Calculated properties

Compound; Space group; Case; Functional; Remark; Substitutional energy [eV]
W; Pm-3n, #223; substitutional Na impurity (14-fold site), 1-in-32 replacement; r2SCAN+SOC; doubtful: it includes the strain energy of another functional's geometry; 4.40
ε-In2S3; -; Re substitutional on In, 1-in-12 replacement; r2SCAN+D3(BJ)-ATM; -; 2.16
W3NbS7Te; P3m1, #156; N substitutional on S (site 4 of 7), 1-in-21 replacement; r2SCAN+D3(BJ)-ATM+SOC; doubtful: it includes the strain energy of another functional's geometry; 1.82
ZrNiGeAs; P4/nmm, #129; Co substitutional on Ni, 1-in-8 replacement; BEEF-vdW; doubtful: it includes the strain energy of another functional's geometry; 0.12
GaBa5Si2; Fmmm, #69; K substitutional on Ba (13-fold site), 1-in-20 replacement; DFT-PBEsol; -; 0.86
LaSrSi4; I-4m2, #119; Ta substitutional on Sr, 1-in-9 replacement; DFT-r2SCAN; -; 3.63
ordered InSn0.5Ge0.5Te2; P2/m, #10; Sb substitutional on Ge, 1-in-4 replacement; PET-OMat-S (machine-learned potential); -; -0.04
Y3FeAl3Si2; P-62m; Ga substituting for Si, 1 in 6; DFT-PBEsol; -; 0.47
ordered In0.5Al2.5N2As; R3, #146; B substitutional on Al (site 2 of 3), 1-in-10 replacement; r2SCAN+D3(BJ)-ATM; -; 3.22
FeRb3O3; C2/m, #12; Co substitutional on Fe, 1-in-6 replacement; DFT-HSE06; -; 0.95
alpha-quartz GeO2; -; W substitutional on Ge, 1-in-9 replacement; DFT-PBEsol; doubtful; 1.88
Pd2Co2Ti3As4; Pm, #6; Ir substitutional on Pd (10-fold site), 1-in-6 replacement; PET-OMAD-S (machine-learned potential); -; 0.50
Nb3B4; C2/m, #12; Ag substitutional on Nb (12-fold site), 1-in-15 replacement; r2SCAN+D3(BJ)-ATM; -; 5.08
CaScBi2; R-3m; Sn substituting for Bi, 1 in 14; DFT-PBEsol; -; 0.32
InAg2Mg; Fm-3m, #225; Au substitutional on Ag, 1-in-16 replacement; DFT-HSE06; doubtful: it includes the strain energy of another functional's geometry; -0.51
GaNi5Ir2; Fmmm, #69; Al substitutional on Ga, 1-in-4 replacement; r2SCAN+SOC; doubtful: it includes the strain energy of another functional's geometry; -0.65
Al4AuCaGe2; R-3m, #166; In substitutional on Al (next to 1 Au and 3 Ge), 1-in-16 replacement; DFT-HSE06; -; 0.45
delafossite CuScO2; R-3m, #166; Nb substitutional on Sc, 1-in-7 replacement; DFT-PBEsol; -; 4.31
SnRhLu; P31m, #157; Pt substitutional on Rh (next to 6 Lu and 3 Sn), 1-in-9 replacement; DFT-r2SCAN; -; -0.88
InPtRh2; P4/mmm, #123; Cd substitutional on In, 1-in-8 replacement; DFT-r2SCAN; -; 0.87
HgCu2GeS2Te2; Fmm2, #42; Zn substitutional on Cu, 1-in-8 replacement; DFT-PBEsol; -; -0.22
chalcopyrite GaCuTe2; -; Se substitutional on Cu, 1-in-16 replacement; r2SCAN+rVV10; doubtful: it includes the strain energy of another functional's geometry; 2.08
TaZr5N6; Pm, #6; S substitutional on N (next to 1 Ta and 5 Zr), 1-in-12 replacement; DFT-r2SCAN; -; 2.49
RuB2; Pmmn; Ga substituting for Ru, 1 in 8; DFT-r2SCAN; -; 3.49
A15 AuV3; -; Mg substitutional on Au, 1-in-8 replacement; DFT-HSE06; -; 1.39
lutetium aluminum garnet (Al5Lu3O12); -; Y substitutional on Lu, 1-in-12 replacement; DFT-PBEsol; -; -0.21
FeB4; Pnnm, #58; Ni substitutional on Fe, 1-in-8 replacement; r2SCAN+rVV10; -; 1.11
NiV; P4/nmm, #129; Au substitutional on Ni, 1-in-16 replacement; rMS-RPBEl; doubtful: it includes the strain energy of another functional's geometry; 0.50
Ga6PdBa; P4/mmm, #123; In substitutional on Pd, 1-in-4 replacement; PET-OMAD-S (machine-learned potential); -; 1.69
WZ GaAs; -; S substitutional on As, 1-in-24 replacement; DFT-r2SCAN; doubtful; 0.43
PtZnSr3O6; R-3c, #167; Cd substitutional on Zn, 1-in-4 replacement; DFT-HSE06; -; 0.72
Ba2Al7Ge; P-4m2; Si substituting for Al (site 3 of 5), 1 in 28; DFT-r2SCAN; -; -0.05